We ran HSE06 hybrid DFT on orthorhombic ordered Ta<sub>1.5</sub>Nb<sub>0.5</sub>Co (Fmm2) and found that its mean density of states in a window of roughly ±0.2 eV centred on E<sub>F</sub> is 0.606 states/eV per atom, its Voigt–Reuss–Hill shear modulus is 63.48 GPa, its Young's modulus E in the Hill approximation is 174.7 GPa, its Poisson's ratio from the Hill-averaged bulk and shear moduli is 0.376, its longitudinal wave speed c<sub>L</sub> in a polycrystal is 4.824 km s⁻¹ and its polycrystalline shear wave velocity is 2.153 km s⁻¹.
When orthorhombic FeAu<sub>5</sub> (Cmmm) (on the lattice of PdAu5) is calculated with HSE06 hybrid DFT, the mean density of states in a window of roughly ±0.2 eV centred on E<sub>F</sub> is 0.242 states/eV per atom, the electron spin polarization in an energy window around E<sub>F</sub> is -5.55 % and the largest local magnetic moment (spin contribution) is 3.682 Bohr magnetons.
When trigonal Fe<sub>2</sub>Co (P-3m1) (+3% biaxial strain in the (0001) plane) is calculated with r2SCAN+rVV10, the mean density of states in a window of roughly ±0.2 eV centred on E<sub>F</sub> is 0.384 states/eV per atom, the electron spin polarization in an energy window around E<sub>F</sub> is -32.26 % and the largest local magnetic moment (spin contribution) is 2.998 Bohr magnetons.
When CoPdNi4 (P3m1) (+2.4% uniaxial strain along [11-20], other dimensions held) is calculated with r2SCAN+rVV10, the mean density of states in a window of roughly ±0.2 eV centred on E<sub>F</sub> is 1.165 states/eV per atom, the electron spin polarization in an energy window around E<sub>F</sub> is -73.13 % and the largest local magnetic moment (spin contribution) is 2.042 Bohr magnetons.
When cubic CrRu<sub>3</sub> (Pm-3m) is calculated with SCAN+rVV10, the mean density of states in a window of roughly ±0.2 eV centred on E<sub>F</sub> is 0.952 states/eV per atom and the average Fermi velocity is 4.787 10⁵ m/s.
We ran HSEsol on ZrPdNiGa (F-43m) and found that its mean density of states in a window of roughly ±0.2 eV centred on E<sub>F</sub> is 0.555 states/eV per atom and its average Fermi velocity is 4.265 10⁵ m/s.
We ran HSE06 hybrid DFT on monoclinic ordered Zr<sub>0.75</sub>Hf<sub>0.25</sub>Si (Pm) and found that its mean density of states in a window of roughly ±0.2 eV centred on E<sub>F</sub> is 0.173 states/eV per atom.
We ran HSE06 hybrid DFT on Al2Rh (Pmmm) and found that its mean density of states in a window of roughly ±0.2 eV centred on E<sub>F</sub> is 0.264 states/eV per atom.
We ran DFT (PBEsol) on tetragonal ZrPdIn<sub>2</sub> (P4/mmm) and found that its mean density of states in a window of roughly ±0.2 eV centred on E<sub>F</sub> is 0.415 states/eV per atom, its average Fermi velocity is 5.984 10⁵ m/s, its Voigt–Reuss–Hill shear modulus is 47.20 GPa, its Young's modulus E in the Hill approximation is 125.0 GPa, its c<sub>11</sub> is 162.3 GPa and its c<sub>12</sub> is 89.77 GPa.
We ran WC on tetragonal LaAgSi (I-4m2) and found that its mean density of states in a window of roughly ±0.2 eV centred on E<sub>F</sub> is 0.753 states/eV per atom.
We ran DFT (PBEsol) on tetragonal La<sub>2</sub>Pt (I4/mcm) (on the lattice of La2Ni) and found that its mean density of states in a window of roughly ±0.2 eV centred on E<sub>F</sub> is 1.052 states/eV per atom, its polarization-averaged intraband plasma energy is 3.715 eV, its Drude ħω_p (ab-plane component) is 3.363 eV, its ħω_p,c is 4.336 eV, its directionally averaged resistivity–mean free path product is 14.14 10⁻¹⁶ Ω m² and its (ρλ)_ab is 16.16 10⁻¹⁶ Ω m².
When cubic ZrCu<sub>2</sub>Ga (Fm-3m) (-0.75% uniaxial strain along [111]) is calculated with HSE06 hybrid DFT, the mean density of states in a window of roughly ±0.2 eV centred on E<sub>F</sub> is 0.238 states/eV per atom, the average Fermi velocity is 9.252 10⁵ m/s, the strain energy is 0.443 meV per atom and the uniaxial stress (tension positive) is -1.310 GPa.
When tetragonal LaFe<sub>2</sub>Si<sub>2</sub> (I4/mmm) is calculated with TM, the mean density of states in a window of roughly ±0.2 eV centred on E<sub>F</sub> is 0.670 states/eV per atom.
When tetragonal Pt<sub>3</sub>Zn (P4/mmm) is calculated with r2SCAN+rVV10, the mean density of states in a window of roughly ±0.2 eV centred on E<sub>F</sub> is 0.863 states/eV per atom and the average Fermi velocity is 4.456 10⁵ m/s.
We ran WC on orthorhombic WCoCu (Imm2) and found that its mean density of states in a window of roughly ±0.2 eV centred on E<sub>F</sub> is 0.636 states/eV per atom and its average Fermi velocity is 3.798 10⁵ m/s.
When MoP (P-6m2) (+0.75% shear strain between [11-20] and [1-100]) is calculated with WC, the mean density of states in a window of roughly ±0.2 eV centred on E<sub>F</sub> is 0.408 states/eV per atom and the average Fermi velocity is 6.003 10⁵ m/s.
We ran HSE06 hybrid DFT on rhombohedral BaGe<sub>2</sub> (R-3m) (on the lattice of SrGe2) and found that its mean density of states in a window of roughly ±0.2 eV centred on E<sub>F</sub> is 0.146 states/eV per atom.
We ran r2SCAN meta-GGA on tetragonal Co<sub>2</sub>PtNi (I4/mmm) (-3% biaxial strain in the (100) plane) and found that its mean density of states in a window of roughly ±0.2 eV centred on E<sub>F</sub> is 0.744 states/eV per atom, its average Fermi velocity is 4.058 10⁵ m/s, its electron spin polarization in an energy window around E<sub>F</sub> is -64.62 %, its largest local magnetic moment (spin contribution) is 2.089 Bohr magnetons, its strain energy is 13.20 meV per atom and its avg. in-plane stress (+ = tension) is -6.356 GPa.
When monoclinic Rh<sub>3</sub>Ni<sub>2</sub> (C2/m) is calculated with DFT-LDA, the mean density of states in a window of roughly ±0.2 eV centred on E<sub>F</sub> is 1.629 states/eV per atom.
When rhombohedral Mo<sub>2</sub>CrMn<sub>3</sub> (R-3m) (+0.5% biaxial strain in the (0001) plane) is calculated with HSE06 hybrid DFT, the mean density of states in a window of roughly ±0.2 eV centred on E<sub>F</sub> is 0.824 states/eV per atom, the strain energy is -3.146 meV per atom and the avg. in-plane stress (+ = tension) is -2.608 GPa.
When orthorhombic LuO<sub>3</sub> (Cmcm) (+1% biaxial strain in the (001) plane) is calculated with r2SCAN meta-GGA, the mean density of states in a window of roughly ±0.2 eV centred on E<sub>F</sub> is 1.060 states/eV per atom, the strain energy is 0.984 meV per atom and the avg. in-plane stress (+ = tension) is 1.507 GPa.
We ran HSE06 hybrid DFT on Au (R-3m) and found that its mean density of states in a window of roughly ±0.2 eV centred on E<sub>F</sub> is 0.250 states/eV per atom and its average Fermi velocity is 15.07 10⁵ m/s.
We ran r2SCAN+SOC on hexagonal Ti<sub>4</sub>AgInN<sub>2</sub> (P-6m2) and found that its mean density of states in a window of roughly ±0.2 eV centred on E<sub>F</sub> is 0.513 states/eV per atom.
We ran HSE06 hybrid DFT on hexagonal Ti<sub>2</sub>S (P6<sub>3</sub>/mmc) (on the lattice of Hf2S) and found that its mean density of states in a window of roughly ±0.2 eV centred on E<sub>F</sub> is 0.460 states/eV per atom.